thermal ALD of Ni on Ni(111) from Ni(dmap)2, then O2, doses: 10 Pa for 2 s then 100 Pa for 10 s, with 5 s purges, dmap: 1-dimethylamino-2-propoxide; a mean-field microkinetic model on optB88-vdW//rev-vdW-DF2 (worse than guessing on published processes) (remark: this model missed its lab check; the growth of metal is probably false, as such processes give oxides; the model has no sink for the precursor's carbon, so any that stays limits growth; saturation is unsure, as dense layers rebuild the surface; no growth of Ni, with solid NiO favoured; that may be false, as this functional puts deposition too far uphill; the precursor alone deposits more if its residues can form a compound); net Ni deposition per ALD cycle at 200 °C: 0.00 atoms/nm²
thermal ALD of NiSi on Ni/Si-terminated NiSi(111) from Ni(dmap)2, then SiH3Cl, doses: 10 Pa for 2 s then 100 Pa for 10 s, with 5 s purges, dmap: 1-dimethylamino-2-propoxide; a mean-field microkinetic model on RPBE//rev-vdW-DF2 (worse than guessing on published processes) (remark: this model missed its lab check; the precursor already loosens a ligand as it lands; the model has no sink for the precursor's carbon, so any that stays limits growth; saturation is unsure, as dense layers rebuild the surface; no growth of NiSi, with solid SiO2 favoured; that may be false, as this functional puts deposition too far uphill); net Ni deposition per ALD cycle at 300 °C: 0.00 atoms/nm²; net Si deposition per ALD cycle at 300 °C: 0.00 atoms/nm²; net Ni deposition per ALD cycle at 400 °C: 0.00 atoms/nm²; net Si deposition per ALD cycle at 400 °C: 0.0081 atoms/nm²